Computed values

Crystal & System & Theory & mag. moment on the Br (atomic spheres, 16.14 fs) [μB] & mag. moment on the Br (atomic spheres, 34.81 fs) [μB] & mag. moment on the Br (atomic spheres, 53.45 fs) [μB] & mag. moment on the Br (atomic spheres, 81.28 fs) [μB] & mag. moment on the Br (atomic spheres, 121.02 fs) [μB] \\
\hline
Si(100)-(2×1), with one Br on each dimer atom & recoil ejection of Br from the surface, kick along the outward normal to the Br atom, which has 1 Br-Si bond to the surface and is outermost, 1.18 nm² cell at 0 K, one trajectory after a recoil of 4.879 eV & r²SCAN molecular dynamics & 0.00 & 0.00 & 0.00 & 0.00 & 0.46 \\